Task: estimate the r²SCAN result for WMn2Pt9 in P4/mmm.
Answer: log moment slope with log volume 0.29 and hydrostatic bulk modulus 244 GPa

Task: estimate the r²SCAN result for TiTa4S8 in P63/mmc.
Answer: log moment slope with log volume 6.56 and hydrostatic bulk modulus 77.2 GPa

Task: estimate the r2SCAN+U result for Ba2FeHfO6 in Fm-3m.
Answer: log moment slope with log volume 0.42 and hydrostatic bulk modulus 153 GPa

Q: What does r²SCAN give for IrPd2Pt6 in C2/m?
A: The log moment slope with log volume is 31.9 and the hydrostatic bulk modulus is 250 GPa.